Within PBEsol on HSE06 geometries, the O–C complex (Oᵢ–C(N)) in β-trisilicon tetranitride (space group P6₃/m, no. 176) (charge 0, spin 1/2, on the N site with 3 Si at a mean 1.74 Å, about Cs symmetry, nucleus: Si with 3 N at 1.71 to 1.74 Å and 1 C at 1.85 Å, 2.4 Å from the atom with the most spin) (remark: the isotropic part lacks core polarization) is found to have an isotropic hyperfine constant a(²⁹Si) of 6.25 MHz and an axial component b of the ²⁹Si hyperfine tensor (A∥ = a + 2b) of 0.67 MHz. Within PBEsol on rescaled r2SCAN geometries, H trapped at a vacancy of Al in Ti2AlC (space group P63/mmc) (H next to 3 Ti) (remark: not checked against measurements) is found to have a ZPE-uncorrected E_bind(H_i–vacancy) with attraction taken as positive of 0.61 eV and an E_b(H–vacancy) for interstitial H (positive = bound, incl. r²SCAN ZPE) of 0.64 eV. Within DFT-PBEsol, a random distribution of aluminum vacancies in rhodium aluminide (space group Pm3̄m, no. 221) (concentration 24% on the aluminum sublattice, 11.8 per 100 sites overall) is found to have a shortest Al–Al distance of 2.70 Å, a shortest Al–Rh distance of 2.41 Å and a shortest Rh–Rh distance of 2.48 Å. Within rev-vdW-DF2, the elementary step CHCHO* + * → C₂H₂* + O* on Co(0001) (remark: this method missed its lab check) is found to have a reaction barrier measured from the adsorbed reactant of 0.69 eV. Within DFT-r2SCAN, polar orthorhombic (Pca21) ZrO₂ with Cr on 18.8% of the cation sites and compensating vacancies on 4.69% of the O sites (fully relaxed (zero stress), one Zr₂₆Cr₆O₆₁ SQS realization, single ferroelectric domain, Voigt axes 1 ∥ long lattice vector and 3 ∥ P counted from fluorite) (remark: not checked against measurements; the polar phase is strongly distorted) is found to have an elastic stiffness constant C11 of 253 GPa, an elastic stiffness constant C22 of 353 GPa, an elastic stiffness constant C33 of 334 GPa, an elastic stiffness constant C23 of 115 GPa, an elastic stiffness constant C13 of 78 GPa and an elastic stiffness constant C12 of 110 GPa. The antiphase boundary on (110) in ZnSe (space group F-43m) (after sliding sideways from the ideal structure, under 2% tensile biaxial strain in the plane, repeated every 30 Å) was studied in DFT-r2SCAN (remark: not checked against measurements), where its computed BGN equals 0.892 eV, its valence band edge shift with respect to the perfect crystal equals 0.658 eV and its conduction band offset relative to the perfect crystal (positive upward) equals -0.234 eV. Within r2SCAN+rVV10, Lu-substituted Al₀.₇₅Sc₀.₂₅N in the layered hexagonal phase, kept flat, with Lu at 8.33% cation-site occupancy (unstressed, disorder represented by a single Al₃₂Sc₁₂Lu₄N₄₈ quasirandom cell) is found to have an effective coordination number of N of 4.5 and a d_mean(N), bond length of 2.018 Å. the gas-phase ion-pair formation e⁻ + Me2SO2 → CH3SO2⁻ + CH3⁺ + e⁻ (parent molecule: dimethyl sulfone) was studied in ωB97M-V//ωB97X-D3(BJ) (remark: not checked against measurements), where its E_th (thermochemical, 0 K) equals 10.28 eV.